Calculated properties

* Cs4BeAs2 (R-3m): DFT-r2SCAN ΔHf -0.57 eV/atom
* Se2Te2TiZr (P2/m, No. 10): HSE06+D3(BJ) (remark: doubtful: it includes the strain energy of another functional's geometry) ΔHf -1.13 eV/atom
* AsSSi (P-1, No. 2): revTPSS (remark: doubtful: it includes the strain energy of another functional's geometry) ΔHf -0.34 eV/atom
* Cd3Mg2S4Te (R3m, No. 160): DFT-PBEsol ΔHf -0.81 eV/atom
* AlCu3Zr2 (Fmmm, No. 69): PET-OMat-S (machine-learned potential) ΔHf -0.25 eV/atom
* LuAlF6 (Fm-3m): PBEsol+D3(BJ) ΔHf -3.96 eV/atom
* ordered InP0.375Sb0.625 (Cm, No. 8): DFT-r2SCAN ΔHf -0.24 eV/atom
* Ga2Ir2LaSr (P-3m1, No. 164): DFT-HSE06 (remark: doubtful: it includes the strain energy of another functional's geometry) ΔHf -0.68 eV/atom
* Al4Cu (I4/mmm, No. 139): PET-MAD-S 1.6 (machine-learned potential) ΔHf -0.08 eV/atom
* Al3F4GaS4 (P3m1, No. 156): PBEsol+D3(BJ) (remark: doubtful: it includes the strain energy of another functional's geometry) ΔHf -1.85 eV/atom
* CdAlSbSe (R3m): DFT-PBEsol ΔHf -0.38 eV/atom
* CsPdRbS2 (Imm2, No. 44): r2SCAN+SOC ΔHf -1.07 eV/atom
* Au6AgSn8 (R-3): DFT-HSE06 (remark: doubtful: it includes the strain energy of another functional's geometry) ΔHf -0.04 eV/atom
* As2BiCa4Mg2Sb (Cm, No. 8): DFT-r2SCAN ΔHf -1.12 eV/atom
* Hg3S4Sn (I-42m, No. 121): SCAN (remark: doubtful: it includes the strain energy of another functional's geometry) ΔHf -0.14 eV/atom
* AsOPTi6 (Cm, No. 8): DFT-r2SCAN ΔHf -1.34 eV/atom